PBEsol on r²SCAN geometries run on amorphous HfO2 initially with 6.7 OH per nm², after 0.8 per nm² of the OH were replaced with Br, recoil ejection of Br from the surface, Br knocked outward at 0° to the surface normal, no atom higher, 1 Br-Hf bond to the substrate, 1.19 nm² supercell at 0 K (remark: not checked against measurements; a learned potential made the glass) finished: vertical dissociation energy for removing a neutral bromine atom at fixed geometry = 5.33 eV